Calculated properties

Pb2CdSeTe2 (P3m1); MS1 (remark: doubtful); electron effective mass 0.19 m0
Nb<sub>4</sub>VGa<sub>3</sub> (I4/mcm), (101) surface plane, 6.7 Å slab; HSE06 (remark: doubtful: it includes the strain energy of another functional's geometry); surface energy γ 2.38 J/m^2
Tl<sub>4</sub>PbTe<sub>3</sub> (I4/mcm), Cl<sub>Te</sub> defect (8-fold site), 1 in every 12 substituted; WC (remark: doubtful); substitution energy E<sub>sub</sub> -0.92 eV
Nb2W4Mo3 (P-3m1), (10-10) surface, 7.8 Å film; PET-OMAD-S (machine-learned potential); surface energy γ 3.29 J/m^2
In3Al2P5 (C2); r2SCAN; atomic volume 23.4 Å³/atom
KN<sub>2</sub>O<sub>2</sub>SF<sub>5</sub> (P2<sub>1</sub>/m); HSE06+D3(BJ); theoretical largest energy gap near the Fermi level 5.647 eV; theoretical E<sub>gap</sub> (HOMO-LUMO) 5.647 eV
Sc<sub>3</sub>ZrSb<sub>2</sub> (P-4m2), neutral Zr<sub>Sb</sub> defect, calculated in a cell of 24 atoms; N12-SX; DOS near E<sub>F</sub> (about ±0.4 eV) 0.597 states/eV per atom
FeGaAl (I4mm); PBEsol; atomic volume 12.5 Å³/atom